Calculated properties

trigonal TaW4Mo [P-3m1], neutral Ta on the W site (next to 3 Mo and 5 W), supercell of 36 atoms | PBEsol | average DOS within approximately ±0.4 eV of the Fermi level 0.439 states/eV per atom
tetragonal Mn3PtN [P-4m2], neutral Pt on the Mn site (site 2 of 2), supercell of 40 atoms | r2SCAN | average DOS within approximately ±0.4 eV of the Fermi level 0.398 states/eV per atom | degree of spin polarisation around EF -1.78 % | total spin magnetic moment of the cell 4.594 μB | maximum local spin moment 3.487 μB
tetragonal Ca4GaP [P4/mmm], Al substituting for Ga, 25% Al-doped | HSE12 | average DOS within approximately ±0.4 eV of the Fermi level 0.235 states/eV per atom
hexagonal Zn2In3 [P6_3/mmc], Hg substituting for In (10-fold site), 1 out of 18 | r2SCAN | average DOS within approximately ±0.4 eV of the Fermi level 0.352 states/eV per atom
tetragonal Sc3Cu2Zn [P4/mmm], Sn substituting for Zn, 1 out of 4 | vdW-DF-cx | average DOS within approximately ±0.4 eV of the Fermi level 0.813 states/eV per atom
orthorhombic Mo2P3 [Amm2] | LDA | average DOS within approximately ±0.4 eV of the Fermi level 0.224 states/eV per atom
Mg2AuSn [P4/mmm], Ag substituting for Au, 1 in 8 | MS1 | average DOS within approximately ±0.4 eV of the Fermi level 0.322 states/eV per atom
tetragonal ScCo2NiC [P4/mmm], neutral vacant C site, supercell of 30 atoms | HSEsol | average DOS within approximately ±0.4 eV of the Fermi level 0.288 states/eV per atom